O vacancy near the interface, SiO$_2$ on Si$_3$N$_4$, 2-coordinated site (all Si) in amorphous SiO$_2$, 2.7 Å away from interface 1 by HISS (remark: one site in one model; shallow levels aren't counted) => stable charge with the Fermi level at the VBM of amorphous Si3N4 2 e, stable charge with the Fermi level at the CBM of amorphous Si3N4 -2 e